Computed values

Compound & Symmetry & Theory & Mean atomic volume [Å3/atom] \\
\hline
SmMn$_2$Ge$_2$ & I4/mmm & r2SCAN & 18.6 \\